First-principles data

Formula & Space group & Method & Remark & Result \\
\hline
HfFePtAl & F-43m & MACE-MPA-0 (machine-learned potential) & - & longitudinal acoustic velocity (polycrystalline average) 4.240 km s⁻¹; transverse elastic wave velocity in the polycrystal 1.845 km s⁻¹; θ$_D$ from the mean sound velocity 251.6 K \\
tetragonal CaTiO3 & I4/mcm & mBEEF & doubtful & conduction-band effective mass 0.85 mₑ \\